Calculated properties

HfZr2NbO8 (space group P-4m2), +1.5% biaxial strain in the (001) plane, other dimensions held | DFT-LDA (remark: doubtful: the average over energy may be far from the value at the Fermi level itself, and can even change the other way) | density of states within about 0.4 eV of the Fermi energy 0.253 states/eV per atom
WTiMo2S8 (space group Pmm2, No. 25) | optB88-vdW | density of states within about 0.4 eV of the Fermi energy 0.306 states/eV per atom
VW2MoSi8 (space group P2/m, No. 10), (010) in-plane biaxial strain of -2% | r2SCAN meta-GGA | density of states within about 0.4 eV of the Fermi energy 0.231 states/eV per atom | ΔE vs. the undeformed cell 20.54 meV/atom | average in-plane stress (σ_xx + σ_yy)/2 (tensile > 0) -12.98 GPa
Fe3SSe2 (space group P-3m1, No. 164) | WC | density of states within about 0.4 eV of the Fermi energy 1.125 states/eV per atom | DOS spin polarization near E_F -45.46 % | largest on-site spin moment 2.802 μ_B
TiTaNbRu3 (space group Pmm2), -2.25% biaxial strain in the (001) plane | GGA-PBEsol | density of states within about 0.4 eV of the Fermi energy 0.719 states/eV per atom | average in-plane stress (σ_xx + σ_yy)/2 (tensile > 0) -8.405 GPa
Mg2Cu (space group Fddd, No. 70) | DFT-LDA | density of states within about 0.4 eV of the Fermi energy 0.307 states/eV per atom
gamma-Ta5Si3, ε_biax = +2% in the (0001) plane, all other strains zero | GGA-PBEsol | density of states within about 0.4 eV of the Fermi energy 0.666 states/eV per atom
C14 TiZn2 (space group P63/mmc) | GGA-PBEsol (remark: doubtful) | density of states within about 0.4 eV of the Fermi energy 1.098 states/eV per atom
W2Sn2S3Se5 (space group P3m1), at 2 GPa | PBE+D3(BJ) | density of states within about 0.4 eV of the Fermi energy 0.282 states/eV per atom
PdNiSi2 (space group Pmm2, No. 25), -1.5% axial strain in the [001] direction | GGA-PBEsol | density of states within about 0.4 eV of the Fermi energy 0.273 states/eV per atom | ΔE vs. the undeformed cell 2.448 meV/atom | uniaxial stress σ (positive in tension) -4.238 GPa
MoWO5 (space group Pmc2_1, No. 26) | GGA-PBEsol | density of states within about 0.4 eV of the Fermi energy 0.358 states/eV per atom
Th5Sb3 (space group P6_3/mcm, No. 193), fixed Th5Bi3 cell | r2SCAN+D3(BJ)+SOC | density of states within about 0.4 eV of the Fermi energy 0.976 states/eV per atom
CoAgCu (space group P3m1), -4.5% biaxial strain in the (0001) plane, other dimensions held | GGA-PBEsol | density of states within about 0.4 eV of the Fermi energy 0.762 states/eV per atom | largest on-site spin moment 1.661 μ_B | ΔE vs. the undeformed cell 86.42 meV/atom
Sc5NiN6 (space group P-3m1) | r2SCAN meta-GGA (remark: doubtful) | density of states within about 0.4 eV of the Fermi energy 0.217 states/eV per atom | DOS spin polarization near E_F 96.28 %
W3ReS8 (space group Pmm2), -1.2% uniaxial strain along [001] | r2SCAN+D3(BJ)-ATM | density of states within about 0.4 eV of the Fermi energy 0.215 states/eV per atom | ΔE vs. the undeformed cell 1.629 meV/atom | uniaxial stress σ (positive in tension) -2.397 GPa
Nb3MoS8 (space group R3m, No. 160) | TPSS (remark: doubtful) | density of states within about 0.4 eV of the Fermi energy 0.558 states/eV per atom
PbSiCSn (space group P3m1, No. 156), at p = 4 GPa | rev-vdW-DF2 | density of states within about 0.4 eV of the Fermi energy 0.344 states/eV per atom
Nb2W2Se7Te (space group P3m1, No. 156) | DFT-LDA | density of states within about 0.4 eV of the Fermi energy 0.408 states/eV per atom
Mo2RuCuAl8 (space group Pmm2), +2% biaxial strain in the (001) plane | GGA-PBE | density of states within about 0.4 eV of the Fermi energy 0.481 states/eV per atom
TaV3O8 (space group Cmmm), on the lattice of TaNb3O8 | GGA-PBE | density of states within about 0.4 eV of the Fermi energy 0.520 states/eV per atom | DOS spin polarization near E_F 97.92 % | largest on-site spin moment 1.390 μ_B
PtSi5C5Sn (space group P3m1, No. 156) | r2SCAN meta-GGA | density of states within about 0.4 eV of the Fermi energy 0.106 states/eV per atom
TaHfW2N4 (space group Pmm2), Pmm2 order with 22% unlike pairs | GGA-PBEsol | density of states within about 0.4 eV of the Fermi energy 0.269 states/eV per atom | configurational energy relative to the ordered Pmm2 structure containing 44% unlike pairs 48.59 meV/atom
Ti8Al4CN3 (space group P2/m, No. 10) | GGA-PBEsol (remark: doubtful: the average over energy may be far from the value at the Fermi level itself, and can even change the other way) | density of states within about 0.4 eV of the Fermi energy 0.446 states/eV per atom
TaCoAl2 (space group Fmmm, No. 69) | GGA-PBEsol | density of states within about 0.4 eV of the Fermi energy 0.928 states/eV per atom | largest on-site spin moment 0.997 μ_B